Crystal, Symmetry, Case, Functional, Remark, Result
tetragonal BaAuIn2Si(100) slab, I4mm, 4.6 Å thin film, PBEsol, -, electron work function 3.65 eV
Zr3NbGa2C2, P3m1, "neutral C vacancy (next to 6 Zr), 32-atom cell", HSE06, -, electronic density of states near the Fermi level (within about 0.4 eV) 0.311 states/eV per atom
H6CoN2Cl2, Imma, "neutral N-on-Cl antisite, 44-atom cell, from the pure elements", r2SCAN, doubtful: it includes the strain energy of another functional's geometry, formation enthalpy 3.61 eV
tetragonal KAg2SbSe4, I-42m, "neutral vacancy on the Se sublattice (V_Se), 32 atoms/cell", PBEsol, -, electronic density of states near the Fermi level (within about 0.4 eV) 0.123 states/eV per atom
cubic Mo6CoAg, Pm-3, "neutral Co antisite on the Ag site (Co_Ag), 32 atoms/cell", HSE06, -, electronic density of states near the Fermi level (within about 0.4 eV) 0.568 states/eV per atom; spin polarization near E_F -0.81 %; maximum site-projected spin moment 2.302 μ_B
orthorhombic Nb3CoRu2Si3, Amm2, -, rSCAN, -, electronic density of states near the Fermi level (within about 0.4 eV) 0.702 states/eV per atom
triclinic RbSbS2, P-1, "substitutional Pb impurity at the Sb site (Pb_Sb) (site 2 of 2), 12.5% Pb substitution", LDA, -, total spin magnetic moment of the cell 1 μ_B; maximum site-projected spin moment 0.245 μ_B
hexagonal ZrTiSn(10-10) slab, P-62m, 19.3 Å thin film, LDA, -, electron work function 3.58 eV
CsLiPbSe2, -, "(001) film, about 10 Å thick (on the ordered crystal's own axes)", mTASK, -, ionisation energy 3.61 eV
tetragonal SrCaCr2O8, I-4m2, "neutral vacancy on the Cr sublattice (V_Cr) (site 2 of 2), 36 atoms/cell", optPBE-vdW, -, total spin magnetic moment of the cell 5.997 μ_B; maximum site-projected spin moment 1.213 μ_B
hexagonal Ag3Te(11-20) slab, P6_3/mmc, 9.2 Å thin film, optB86b-vdW, -, electron work function 4.84 eV
V6Ga2C, I4/mmm, "(101) surface, 4.4 Å film", HSE06, -, calculated bandgap energy 0.00 eV
MoRu6, -, "film with its surfaces parallel to the (001) planes, t_film ≈ 12 Å, surface ∥ parent {210}_cubic", r2SCAN, -, electronic density of states near the Fermi level (within about 0.2 eV) 1.102 states/eV per atom
hexagonal YScCS(11-20) slab, P6_3mc, 8.9 Å thin film, PET-OMat-S (machine-learned potential), -, surface energy γ 1.47 J/m²
TaMoSe2Te2, P3m1, "neutral Mo vacancy (next to 6 Te), 36-atom cell, from the pure elements", SCAN+rVV10, doubtful: it includes the strain energy of another functional's geometry, formation enthalpy 3.67 eV
rhombohedral Ba2Pd3In, R-3m, "neutral vacancy on the In sublattice (V_In), 24 atoms/cell", vdW-DF3-opt1, -, electronic density of states near the Fermi level (within about 0.4 eV) 0.480 states/eV per atom